Calculated properties

formula, case, functional, remark, electron-impact total ionization cross section (TICS) at 50 eV [Å²], electron-impact total ionization cross section (TICS) at 70 eV [Å²], electron-impact total ionization cross section (TICS) at 100 eV [Å²], electron-impact total ionization cross section (TICS) at 200 eV [Å²], electron-impact total ionization cross section (TICS) at 500 eV [Å²], electron-impact total ionization cross section (TICS) at 1000 eV [Å²]
gaseous TaCl, name: tantalum monochloride, binary-encounter-Bethe (BEB) theory on G0W0 levels//ωB97X-D3(BJ), not checked against measurements; a ground state's spin is unsure, 10.4, 10.3, 9.50, 7.09, 4.00, 2.38
gaseous RhCp(OH2), name: aqua(cyclopentadienyl)rhodium, binary-encounter-Bethe (BEB) theory on G0W0 levels//ωB97X-D3(BJ), not checked against measurements, 23.7, 24.6, 23.8, 18.9, 11.1, 6.76
gaseous AsMe2(NEt2), name: (diethylamino)dimethylarsine, binary-encounter-Bethe (BEB) theory on Hartree-Fock orbitals with an ωB97M-V threshold, not checked against measurements, 21.7, 22.8, 22.1, 17.3, 10.0, 6.05
gaseous TiCpMe2, name: (cyclopentadienyl)dimethyltitanium, binary-encounter-Bethe (BEB) theory on G0W0 levels//ωB97X-D3(BJ), not checked against measurements, 22.3, 23.3, 22.5, 17.7, 10.3, 6.24
gaseous Pb(OH), name: hydroxolead, binary-encounter-Bethe (BEB) theory on G0W0 levels//ωB97X-D3(BJ), "not checked against measurements; too low, as an outer core shell is left out", 6.85, 6.85, 6.42, 4.88, 2.79, 1.67
gaseous SiHMe(OEt), name: ethoxohydrido(methyl)silicon, binary-encounter-Bethe (BEB) theory on G0W0 levels//ωB97X-D3(BJ), not checked against measurements, 13.8, 14.6, 14.1, 11.1, 6.47, 3.91
gaseous InEt(hmds), name: (bis(trimethylsilyl)amido)(ethyl)indium, binary-encounter-Bethe (BEB) theory on G0W0 levels//ωB97X-D3(BJ), not checked against measurements, 38.3, 39.9, 38.3, 29.9, 17.4, 10.5
gaseous CuCp(NMe3), name: (cyclopentadienyl)(trimethylamine)copper, binary-encounter-Bethe (BEB) theory on G0W0 levels//ωB97X-D3(BJ), not checked against measurements, 26.1, 28.1, 27.9, 23.2, 14.4, 8.96
gaseous Hf(MeCp)2, name: bis(methylcyclopentadienyl)hafnium, binary-encounter-Bethe (BEB) theory on G0W0 levels//ωB97X-D3(BJ), not checked against measurements; a ground state's spin is unsure, 36.4, 37.4, 35.7, 27.5, 15.9, 9.55
gaseous ZrOF, name: fluorooxozirconium, binary-encounter-Bethe (BEB) theory on G0W0 levels//ωB97X-D3(BJ), not checked against measurements, 7.31, 7.84, 7.83, 6.55, 4.05, 2.51
gaseous IrH(CO), name: carbonylhydridoiridium, binary-encounter-Bethe (BEB) theory on G0W0 levels//ωB97X-D3(BJ), not checked against measurements, 10.8, 11.3, 11.0, 8.85, 5.29, 3.23